## amorphous ternary oxide containing indium and zinc in a mole ratio of 2 to 1, O atom (neighbours In at 2.07 Å (which has 5 O), In at 2.10 Å (5 O), In at 2.13 Å (5 O); 2.63 Å from the defect) at an O vacancy (charge 0; the missing O was bonded to 3 In and 1 Zn; nearest metals In at 1.6 Å, In at 2.1 Å, In at 2.4 Å, Zn at 2.7 Å and In at 3.7 Å), 1 eV broadening, energy scale calibrated to ZnO's measured peak
r2SCAN with a full core hole results
remark: such values missed their lab check; a learned potential made the glass; it may ionize in a larger cell
O K-edge absorption onset at a cross section of 0.25 Mb: 531.28 eV
O K-edge XAS centroid (528–548 eV): 538.27 eV
O K-edge XANES peak energy (peak 1 of 3): 532.8 eV
O K-edge absorption peak energy (2nd of 3 peaks): 536.9 eV
O K-edge absorption peak energy (3rd of 3 peaks): 547.0 eV

## amorphous In-Ga-Zn oxide (In:Ga:Zn = 1:4:1), O atom (neighbours Ga at 1.83 Å (which has 4 O), Ga at 1.87 Å (5 O), Ga at 2.01 Å (6 O)), defect-free, quenched sample 2, 1 eV broadening, energy scale calibrated to ZnO's measured peak
r2SCAN with half a core hole results
remark: such values missed their lab check; a learned potential made the glass
O K-edge absorption onset at a cross section of 0.25 Mb: 533.21 eV
O K-edge XAS centroid (528–548 eV): 539.53 eV
O K-edge XANES peak energy (peak 1 of 2): 535.8 eV
O K-edge absorption peak energy (2nd of 2 peaks): 540.3 eV

## amorphous oxide with a metal composition of In:Ga:Zn = 10:1:1, O atom (neighbours Zn at 1.88 Å (which has 3 O), In at 2.18 Å (5 O), In at 2.29 Å (6 O), In at 2.36 Å (6 O); 2.85 Å from the defect) at an O vacancy (charge +2; the missing O was bonded to 2 In and 1 Zn; nearest metals In at 2.4 Å, Zn at 2.5 Å, In at 2.6 Å, In at 3.3 Å and In at 3.6 Å), 1 eV broadening, energy scale calibrated to ZnO's measured peak
LAK with a full core hole on r2SCAN geometries results
remark: such values missed their lab check; a learned potential made the glass; the structure isn't a minimum in HSE06; includes a lasting rearrangement of the glass
O K-edge absorption onset at a cross section of 0.25 Mb: 530.78 eV
O K-edge XAS centroid (528–548 eV): 538.15 eV
O K-edge XANES peak energy (peak 1 of 2): 533.6 eV
O K-edge absorption peak energy (2nd of 2 peaks): 538.0 eV

## amorphous In-Ga-Zn oxide (In:Ga:Zn = 2:3:1), O atom (neighbours Ga at 1.92 Å (which has 5 O), Ga at 1.94 Å (5 O), Zn at 2.03 Å (4 O), In at 2.43 Å (6 O)), defect-free, quenched sample 1, 1 eV broadening, energy scale calibrated to ZnO's measured peak
LAK with a full core hole on r2SCAN geometries results
remark: such values missed their lab check; a learned potential made the glass
O K-edge absorption onset at a cross section of 0.25 Mb: 532.30 eV
O K-edge XAS centroid (528–548 eV): 538.76 eV
O K-edge XANES peak energy (peak 1 of 4): 534.2 eV
O K-edge absorption peak energy (2nd of 4 peaks): 538.4 eV
O K-edge absorption peak energy (3rd of 4 peaks): 541.4 eV
X-ray absorption peak energy Ep (O K edge, 4th of 4 peaks): 544.6 eV

## amorphous ternary oxide containing gallium and zinc in a mole ratio of 5 to 1, O atom (neighbours Ga at 1.83 Å (which has 4 O), Ga at 1.90 Å (3 O), Zn at 1.99 Å (4 O); 3.01 Å from the defect) at an O vacancy (charge 0; the missing O was bonded to 2 Ga and 1 Zn; nearest metals Ga at 1.6 Å, Ga at 1.8 Å, Zn at 2.5 Å, Ga at 3.0 Å and Ga at 3.3 Å), 1 eV broadening, energy scale calibrated to ZnO's measured peak
r2SCAN with half a core hole results
remark: such values missed their lab check; a learned potential made the glass
O K-edge absorption onset at a cross section of 0.25 Mb: 531.90 eV
O K-edge XAS centroid (528–548 eV): 539.21 eV
O K-edge XANES peak energy (peak 1 of 3): 535.0 eV
O K-edge absorption peak energy (2nd of 3 peaks): 540.4 eV
O K-edge absorption peak energy (3rd of 3 peaks): 544.1 eV

## amorphous ternary oxide containing gallium and zinc in a mole ratio of 1 to 2, O atom (neighbours Ga at 1.82 Å (which has 4 O), Ga at 1.82 Å (4 O), Zn at 1.93 Å (4 O)), defect-free, quenched sample 6, 1 eV broadening, energy scale calibrated to ZnO's measured peak
LAK with a full core hole on r2SCAN geometries results
remark: such values missed their lab check; a learned potential made the glass
O K-edge absorption onset at a cross section of 0.25 Mb: 532.91 eV
O K-edge XAS centroid (528–548 eV): 539.07 eV
O K-edge XANES peak energy (peak 1 of 3): 534.7 eV
O K-edge absorption peak energy (2nd of 3 peaks): 536.4 eV
O K-edge absorption peak energy (3rd of 3 peaks): 541.5 eV

## amorphous In-Ga oxide (In:Ga = 3:1), O atom (neighbours Ga at 1.85 Å (which has 4 O), In at 2.10 Å (6 O), In at 2.24 Å (6 O)), defect-free, quenched sample 5, 1 eV broadening, energy scale calibrated to ZnO's measured peak
r2SCAN with half a core hole results
remark: such values missed their lab check; a learned potential made the glass
O K-edge absorption onset at a cross section of 0.25 Mb: 531.74 eV
O K-edge XAS centroid (528–548 eV): 538.26 eV
O K-edge XANES peak energy (peak 1 of 4): 534.1 eV
O K-edge absorption peak energy (2nd of 4 peaks): 537.7 eV
O K-edge absorption peak energy (3rd of 4 peaks): 540.4 eV
X-ray absorption peak energy Ep (O K edge, 4th of 4 peaks): 544.6 eV

## amorphous In-Ga-Zn oxide (In:Ga:Zn = 1:2:1), O atom (neighbours Zn at 1.94 Å (which has 4 O), Ga at 1.99 Å (4 O), In at 2.10 Å (4 O), Zn at 2.11 Å (5 O); 2.41 Å from the defect) at an O vacancy (charge +2; the missing O was bonded to 1 In, 1 Ga and 1 Zn; nearest metals Zn at 2.5 Å, In at 2.8 Å, Ga at 2.9 Å, Ga at 3.2 Å and Zn at 3.3 Å), 1 eV broadening, energy scale calibrated to ZnO's measured peak
LAK with a full core hole on r2SCAN geometries results
remark: such values missed their lab check; a learned potential made the glass
O K-edge absorption onset at a cross section of 0.25 Mb: 532.10 eV
O K-edge XAS centroid (528–548 eV): 538.68 eV
O K-edge XANES peak energy (peak 1 of 2): 534.9 eV
O K-edge absorption peak energy (2nd of 2 peaks): 542.5 eV